formula, symmetry, case, theory, remark, result
TeP2O6F2, P-3, -, PBEsol+D3(BJ), -, calculated smallest direct gap 3.888 eV
Pt2Pd4GeSi2, P1, -, DFT-HSE06, -, density of states within about 0.4 eV of the Fermi level 0.167 states/eV per atom
MgSc3Ni2, P4/mmm, -, DFT-r2SCAN, -, density of states within about 0.2 eV of the Fermi level 0.672 states/eV per atom
Ga2AlB2P5, Cm, "Cd substituting for Ga (site 2 of 2), 1 in 10", r2SCAN+SOC, doubtful: it includes the strain energy of another functional's geometry, substitution energy 1.64 eV
NaCl-type SrS(110), -, 10.6 Å film, vdW-DF, -, surface energy 1.02 J/m²
AlNbO4, P21212, "neutral V_O defect (next to 1 Al and 2 Nb), 24-atom cell", DFT-PBEsol, -, calculated widest gap near the Fermi level 2.155 eV; calculated gap between filled and empty levels 0.120 eV
Zr6TiC7, R-3m, "neutral N_i defect, 42-atom cell", r2SCAN+SOC, -, density of states within about 0.4 eV of the Fermi level 0.191 states/eV per atom
Cs2Pt3Se4, Fmmm, "Br substituting for Se, 1 in 16", DFT-PBEsol, -, net spin moment of the cell 1 μB; largest spin moment on one atom 0.167 μB